Simulation summary

| Compound | Case | Method | Remark | Result |
|---|---|---|---|---|
| am-SiO<sub>2</sub> with a surface concentration of 4.1 Si-CH<sub>3</sub> moieties per nm² | Cl atom (bonded to Al) of intact adsorbed AlMe2Cl, coverage = 0.69/nm2 | PBEsol ΔSCF on r2SCAN+rVV10 geometries | its lab check passed, but had no case like this; one small patch, and a learned potential made the glass | core-level Cl 2p3/2 binding energy (from the vacuum level of the adsorbate-free surface, calibrated to one measured line) 203.27 eV |
| clean NiAl(110) | Cl atom (bonded to Ga, and to Al of the surface; one of 2 alike) of intact adsorbed GaCl3, coverage = 1.08/nm2 | PBEsol ΔSCF on r2SCAN+rVV10 geometries | its lab check passed, but had no case like this; at best metastable, as a reacted form is lower | core-level Cl 2p3/2 binding energy (from the Fermi level, calibrated to one measured line) 198.54 eV |